{"compound": "Na₃HoI₆", "space_group": "No. 5", "method": "r²SCAN+rVV10", "hole effective mass at 4° from the normal to the ab plane [m0]": 0.93, "hole mass 4° off the a-axis [m0]": 2.4, "m_h* along b [m0]": 3.3}
{"compound": "Mo₂FeGaN", "space_group": "No. 123", "method": "DFT-r2SCAN", "shortest Fe–N bond length [Å]": 1.88, "shortest Mo–N bond length [Å]": 2.05, "shortest Mo–Ga bond length [Å]": 2.79}
{"compound": "LaRh₂GeSb", "space_group": "No. 129", "method": "DFT-r2SCAN", "G-modulus [GPa]": 45.1, "Young's modulus [GPa]": 121, "transverse contraction ratio": 0.35, "density [g/cm3]": 8.88, "inverse volume compressibility [GPa]": 132, "universal elastic anisotropy index": 0.55}
{"compound": "CuCoMnO₄", "space_group": "No. 91", "method": "r²SCAN+U", "E_VBM − E_VBM(opposite spin) [eV]": 0.28, "opposite-spin conduction band edge above the CBM [eV]": 0.89}
{"compound": "Mg₂Cu₂Au₃", "space_group": "No. 65", "method": "DFT-r2SCAN", "mean Bader basin volume V_Bader of Mg [Å3]": 5.8, "mean Bader basin volume V_Bader of Cu [Å3]": 12.1, "mean Bader basin volume V_Bader of Au [Å3]": 25.3}
{"compound": "BaTi₆O₁₁", "space_group": "No. 36", "method": "r²SCAN+U", "average volume per atom [Å³ per atom]": 12}
{"compound": "Au₄GeP₁₀", "space_group": "No. 160", "method": "DFT-r2SCAN", "Au 5d electron count per atom (filled states)": 9.5, "DOS-weighted average of E − E_F over occupied Au 5d states [eV]": -5.03, "Ge 4s electron count per atom (filled states)": 1.6, "DOS-weighted average of E − E_F over occupied Ge 4s states [eV]": -8.75, "Ge 4p electron count per atom (filled states)": 2.5, "DOS-weighted average of E − E_F over occupied Ge 4p states [eV]": -4.35}
{"compound": "DyB₂C₂", "space_group": "No. 127", "method": "DFT-r2SCAN", "intensity reflection coefficient at 450 nm [%]": 21, "intensity reflection coefficient at 550 nm [%]": 22, "intensity reflection coefficient at 633 nm [%]": 46, "intensity reflection coefficient at 650 nm [%]": 47}
{"compound": "K₃NaPd₂F₉", "space_group": "No. 164", "method": "DFT-r2SCAN", "net spin moment [μB/atom]": 0.0}
{"compound": "SrGa₂(SeO₃)₄", "space_group": "No. 2", "method": "DFT-r2SCAN", "B/G ratio": 1.82, "longitudinal sound velocity v_L [km/s]": 4.78, "sound velocity v_T (shear mode) [km/s]": 2.69, "Debye-averaged speed of sound [km/s]": 3.00, "Debye temp. [K]": 372, "κ_L,min [W/m-K]": 0.98}
{"compound": "Sr₂Ir₃Sn", "space_group": "No. 166", "method": "DFT-r2SCAN", "C11 [GPa]": 200, "C12 [GPa]": 90.0, "C13 [GPa]": 86.5, "C33 [GPa]": 216, "C44 [GPa]": 40.1, "C14 [GPa]": 4.9}
{"compound": "Y4Co4Ga", "space_group": "C2/m", "method": "DFT-r2SCAN", "average Bader charge of Y [e]": 1.47, "average Bader charge of Co [e]": -1.29, "average Bader charge of Ga [e]": -0.74}
{"compound": "Ag₂AsO₄", "space_group": "No. 70", "method": "DFT-r2SCAN", "electronic density of states at the Fermi level N(E_F) [per eV per atom]": 0.26}
{"compound": "C₁₁H₁₆Cl₂N₂OPdS", "space_group": "No. 2", "method": "DFT-HSE06", "computed energy gap [eV]": 3.5}
{"compound": "CsBeAs", "space_group": "C2/m", "method": "DFT-HSE06", "computed direct gap E_g^dir [eV]": 2.40, "computed band gap including spin-orbit coupling [eV]": 2.15}
{"compound": "V₂CrB₆", "space_group": "No. 191", "method": "DFT-r2SCAN", "ΔE_f [eV per atom]": -0.6}
{"compound": "LaPt₂Ga", "space_group": "No. 62", "method": "DFT-r2SCAN", "interband ε_2 averaged over 800–2500 nm": 31}
{"compound": "CmHO", "space_group": "No. 216", "method": "DFT-r2SCAN", "energy above the convex hull [meV per atom]": 0.0, "E_coh [eV per atom]": 5.25, "density [g/cm3]": 10.73, "total magnetization [μB per formula unit]": 0.00, "DFT+SOC formation energy [eV per atom]": -2.246}
{"compound": "La₅Ir₂Sn₂", "space_group": "No. 64", "system": "119Sn Mössbauer spectrum", "method": "DFT-r2SCAN", "Sn isomer shift relative to CaSnO₃ or SnO₂ [mm/s]": 2.15, "nuclear quadrupole splitting of Sn [mm/s]": -2.08, "EFG tensor eigenvalue V_zz for Sn [×10²¹ V/m²]": 24.9, "electric field gradient asymmetry η at the tin nucleus": 0.19}
{"compound": "LaIrPdSi₂", "space_group": "No. 119", "method": "DFT-r2SCAN", "abs. cross section per particle volume (small sphere in water, 400–700 nm) [μm²/μm³]": 21, "abs. cross section per particle volume (small sphere in water, 700–1350 nm) [μm²/μm³]": 7.1}
{"compound": "TiVPt₂", "space_group": "No. 123", "method": "DFT-r2SCAN", "mean Bader basin volume V_Bader of Ti [Å3]": 9.4, "mean Bader basin volume V_Bader of V [Å3]": 10.3, "mean Bader basin volume V_Bader of Pt [Å3]": 19.9}
{"compound": "TiNiRhAl", "space_group": "F-43m", "method": "DFT-r2SCAN", "compression modulus [GPa]": 195}
{"compound": "ZrRh₃Ge₂", "space_group": "No. 194", "method": "DFT-r2SCAN", "real permittivity ε′ at 633 nm": 6.3, "ε_2 at 633 nm": 15}
{"compound": "Rb₂KYBr₆", "space_group": "No. 14", "method": "r²SCAN+rVV10", "average volume per atom [Å³ per atom]": 36}
{"compound": "Cs2MgGeS4", "space_group": "Fddd", "method": "r²SCAN+rVV10", "electron DOS effective mass [m0]": 1.2, "effective DOS N_c (T = 300 K) [cm^-3]": 3.3e+19, "energy difference between the first and second conduction bands [eV]": 0.01, "effective mass (holes) [m0]": 2.4, "hole density-of-states effective mass [m0]": 2.9, "valence band effective density of states N_v at room temperature [cm^-3]": 1.3e+20}
{"compound": "BiNi2Te3", "space_group": "P-3m1", "method": "r²SCAN+rVV10", "orbital-resolved DOS at E_F for Bi 6s (eV⁻¹ per Bi atom)": 0.025, "orbital-resolved DOS at E_F for Bi 6p (eV⁻¹ per Bi atom)": 0.72, "orbital-resolved DOS at E_F for Ni 3d (eV⁻¹ per Ni atom)": 0.56, "orbital-resolved DOS at E_F for Te 5s (eV⁻¹ per Te atom)": 0.037, "orbital-resolved DOS at E_F for Te 5p (eV⁻¹ per Te atom)": 0.46}
{"compound": "Cs2PaW3O12", "space_group": "R-3m", "method": "DFT-r2SCAN", "mean Bader basin volume V_Bader of Cs [Å3]": 37.7, "mean Bader basin volume V_Bader of Pa [Å3]": 15.9, "mean Bader basin volume V_Bader of W [Å3]": 8.8, "mean Bader basin volume V_Bader of O [Å3]": 14.9}
{"compound": "Ti₂Zn₅Si", "space_group": "No. 55", "method": "DFT-r2SCAN", "Im ε_inter at ħω = 0.5 eV": 47, "Im ε_inter at ħω = 0.75 eV": 39, "Im ε_inter at ħω = 1 eV": 31, "Im ε_inter at ħω = 1.25 eV": 19, "Im ε_inter at ħω = 1.5 eV": 19, "Im ε_inter at ħω = 2 eV": 19}
{"compound": "K2CeYO4", "space_group": "P2/m", "method": "r²SCAN+U", "electron DOS effective mass [m0]": 1.3, "effective DOS N_c (T = 300 K) [cm^-3]": 3.6e+19, "energy distance to the next-lowest conduction band with the same spin orientation [eV]": 0.04, "hole density-of-states effective mass [m0]": 26, "valence band effective density of states N_v at room temperature [cm^-3]": 3.4e+21, "energy separation to the next valence band of the same spin [eV]": 2.93}
{"compound": "CrRh₅Pt₆", "space_group": "No. 71", "method": "DFT-r2SCAN", "magnitude of the Cr spin magnetic moment with spin-orbit coupling [μ_B]": 2.93, "magnitude of the Pt spin magnetic moment with spin-orbit coupling [μ_B]": 0.16, "net μ_spin (SOC) [μB per formula unit]": 0.27}
{"compound": "ordered TiTe₁.₅Se₀.₅", "space_group": "No. 6", "method": "DFT-HSE06", "computed energy gap [eV]": 0.0}
{"compound": "Li4FeRuO6", "space_group": "C2", "method": "r²SCAN+U", "mean Bader basin volume V_Bader of Li [Å3]": 2.9, "mean Bader basin volume V_Bader of Fe [Å3]": 7.3, "mean Bader basin volume V_Bader of Ru [Å3]": 9.6, "mean Bader basin volume V_Bader of O [Å3]": 13.1}